Computed values

At the DFT (r2SCAN) level, In2Al4As5P (space group P3m1) (on the lattice of Ga2Al4As5P) shows a mean distance to the nearest neighbour of 2.415 Å and a mean distance from the In site to its 4 nearest neighbours of 2.521 Å.